Computed values

[vdW-DF-C09] Sn4S5Se3 [#1], Sb substituting for S (Sb_S) (site 5 of 5), 1 out of 10 (remark: doubtful: it includes the strain energy of another functional's geometry): substitution energy = 1.82 eV
[MACE-MPA-0 (machine-learned potential)] MgMnS3 [#148], Cr substituting for Mn (Cr_Mn), 1 out of 6: substitution energy = -0.10 eV
[DFT (PBEsol)] zirconia (ZrO2) [#68], Y substituting for Zr (Y_Zr), +2% biaxial strain in the (110) plane, 1/8 doping: substitution energy = 2.08 eV
[rSCAN] GaAlPAs [#160], Ge substituting for Al (Ge_Al), 1 out of 7 (remark: doubtful: it includes the strain energy of another functional's geometry): substitution energy = 2.32 eV